First-principles data

[r2SCAN] OsAl2 [I4/mmm]: E_form = -0.7 eV/atom